First-principles data

gas-phase reaction Al(NH2)(NMe2)2 → Al(NH2)(NMe2) + NMe2
functional: a collision-limit estimate on ωB97M-V//PBE0-D3(BJ)
remark: not checked against measurements
maximum possible log10 k∞ at 200 °C, k∞ in s⁻¹: -23.3
maximum possible log10 k∞ at 300 °C, k∞ in s⁻¹: -15.8
maximum possible log10 k∞ at 400 °C, k∞ in s⁻¹: -10.5

the gas-phase reaction BMe2I → BMeI + Me
functional: a collision-limit estimate on r2SCAN-D4//PBE0-D3(BJ)
remark: not checked against measurements
maximum possible log10 k∞ at 200 °C, k∞ in s⁻¹: -25.6
maximum possible log10 k∞ at 300 °C, k∞ in s⁻¹: -17.8
maximum possible log10 k∞ at 400 °C, k∞ in s⁻¹: -12.4

gas-phase reaction TaEtCl4 → TaEtCl3 + Cl
functional: a collision-limit estimate on CCSD(T)//PBE0-D3(BJ)
remark: not checked against measurements
maximum possible log10 k∞ at 200 °C, k∞ in s⁻¹: -23.6
maximum possible log10 k∞ at 300 °C, k∞ in s⁻¹: -16.4
maximum possible log10 k∞ at 400 °C, k∞ in s⁻¹: -11.4

the gas-phase reaction Zr(NMe2)3(OAc) → Zr(NMe2)3 + OAc
functional: a collision-limit estimate on r2SCAN-D4//PBE0-D3(BJ)
remark: not checked against measurements; the functionals disagree widely
maximum possible log10 k∞ at 200 °C, k∞ in s⁻¹: -36.2
maximum possible log10 k∞ at 300 °C, k∞ in s⁻¹: -26.5
maximum possible log10 k∞ at 400 °C, k∞ in s⁻¹: -19.6

gas-phase reaction ZrCp(NMe2)3 → ZrCp(NMe2)2 + NMe2
functional: a collision-limit estimate on ωB97M(2)//PBE0-D3(BJ)
remark: not checked against measurements
maximum possible log10 k∞ at 200 °C, k∞ in s⁻¹: -18.8
maximum possible log10 k∞ at 300 °C, k∞ in s⁻¹: -12.1
maximum possible log10 k∞ at 400 °C, k∞ in s⁻¹: -7.4

gas-phase reaction Cu(acac)2 → Cu(acac) + acac, acac: acetylacetonato
functional: a collision-limit estimate on r2SCAN-D4//PBE0-D3(BJ)
remark: not checked against measurements
maximum possible log10 k∞ at 200 °C, k∞ in s⁻¹: -16.0
maximum possible log10 k∞ at 300 °C, k∞ in s⁻¹: -9.6
maximum possible log10 k∞ at 400 °C, k∞ in s⁻¹: -5.1

gas-phase reaction AuCl(PH3) → AuCl + PH3
functional: a collision-limit estimate on PBE0-D3(BJ)
remark: not checked against measurements
maximum possible log10 k∞ at 200 °C, k∞ in s⁻¹: -8.5
maximum possible log10 k∞ at 300 °C, k∞ in s⁻¹: -4.0
maximum possible log10 k∞ at 400 °C, k∞ in s⁻¹: -0.8

gas-phase reaction GeMe3(OSiH3) → GeMe3 + OSiH3
functional: a collision-limit estimate on ωB97M(2)//PBE0-D3(BJ)
remark: not checked against measurements
maximum possible log10 k∞ at 200 °C, k∞ in s⁻¹: -34.2
maximum possible log10 k∞ at 300 °C, k∞ in s⁻¹: -25.0
maximum possible log10 k∞ at 400 °C, k∞ in s⁻¹: -18.5

the gas-phase reaction Ir(iPr-amd)(chd) → Ir(chd) + iPr-amd, chd: 1,3-cyclohexadiene, iPr-amd: N,N'-diisopropylacetamidinato
functional: a collision-limit estimate on PBE0-D3(BJ)
remark: not checked against measurements
maximum possible log10 k∞ at 200 °C, k∞ in s⁻¹: -32.4
maximum possible log10 k∞ at 300 °C, k∞ in s⁻¹: -23.0
maximum possible log10 k∞ at 400 °C, k∞ in s⁻¹: -16.4

gas-phase reaction Hf(OMe)4(OMe2) → Hf(OMe)4 + Me2O
functional: a collision-limit estimate on PBE0-D3(BJ)
remark: not checked against measurements; at the collision or kT/h limit
maximum possible log10 k∞ at 200 °C, k∞ in s⁻¹: 13.0
maximum possible log10 k∞ at 300 °C, k∞ in s⁻¹: 13.1

gas-phase reaction TaCl3(NMe2)2 → TaCl3(NMe2) + NMe2
functional: a collision-limit estimate on r2SCAN-D4//PBE0-D3(BJ)
remark: not checked against measurements
maximum possible log10 k∞ at 200 °C, k∞ in s⁻¹: -11.2
maximum possible log10 k∞ at 300 °C, k∞ in s⁻¹: -5.8
maximum possible log10 k∞ at 400 °C, k∞ in s⁻¹: -2.0

gas-phase reaction Co(CO)2(NO)(N2) → Co(CO)(NO)(N2) + CO
functional: a collision-limit estimate on ωB97M(2)//PBE0-D3(BJ)
remark: not checked against measurements; the functionals disagree widely; far from the other functionals
maximum possible log10 k∞ at 200 °C, k∞ in s⁻¹: -4.9
maximum possible log10 k∞ at 300 °C, k∞ in s⁻¹: -0.9
maximum possible log10 k∞ at 400 °C, k∞ in s⁻¹: 2.0

the gas-phase reaction Pb(NMe2) → Pb + NMe2
functional: a collision-limit estimate on CCSD(T)//PBE0-D3(BJ)
remark: not checked against measurements; spin-orbit coupling is treated only roughly
maximum possible log10 k∞ at 200 °C, k∞ in s⁻¹: -0.1
maximum possible log10 k∞ at 300 °C, k∞ in s⁻¹: 2.7
maximum possible log10 k∞ at 400 °C, k∞ in s⁻¹: 4.6

gas-phase reaction AlMe2Cl(OMe2) → AlMe2Cl + Me2O
functional: a collision-limit estimate on PBE0-D3(BJ)
remark: not checked against measurements
maximum possible log10 k∞ at 200 °C, k∞ in s⁻¹: 8.2
maximum possible log10 k∞ at 300 °C, k∞ in s⁻¹: 9.9
maximum possible log10 k∞ at 400 °C, k∞ in s⁻¹: 11.1

gas-phase reaction YCp2(NHtBu) → YCp2 + NHtBu
functional: a collision-limit estimate on r2SCAN-D4//PBE0-D3(BJ)
remark: not checked against measurements
maximum possible log10 k∞ at 200 °C, k∞ in s⁻¹: -20.2
maximum possible log10 k∞ at 300 °C, k∞ in s⁻¹: -13.1
maximum possible log10 k∞ at 400 °C, k∞ in s⁻¹: -8.1

gas-phase reaction [InH2(SH)]2 → 2 InH2(SH)
functional: a collision-limit estimate on r2SCAN-D4//PBE0-D3(BJ)
remark: not checked against measurements
maximum possible log10 k∞ at 200 °C, k∞ in s⁻¹: 3.2
maximum possible log10 k∞ at 300 °C, k∞ in s⁻¹: 5.9
maximum possible log10 k∞ at 400 °C, k∞ in s⁻¹: 7.8